Simulation summary

## bare (110)-oriented molybdenum surface, ordered monolayer of the alkyne C6H10 (R-C≡CH → RCC* + ½ H2, R = butyl), 3.58 × 10¹⁴ molecules/cm², 1 per cell
rev-vdW-DF2 results
remark: this kind of calculation missed its lab check; such tilts were far too large
tilt of the tails from the surface normal: 49 degrees

## bare (111)-oriented copper surface, ordered monolayer of the amine C18H39N (R-NH2 → RNH2*, R = octadecyl), 3.64 × 10¹⁴ molecules/cm², 1 per cell
rev-vdW-DF2 results
remark: this kind of calculation missed its lab check; such tilts were far too large
tilt of the tails from the surface normal: 53 degrees